First-principles data

PET-MAD-S 1.6 (machine-learned potential) predicts that zinc-blende SiGe (under biaxial strain of -1.6% in the (001) plane) has an E_strain of 4.369 meV/atom and a mean in-plane stress (negative in compression) of -2.138 GPa.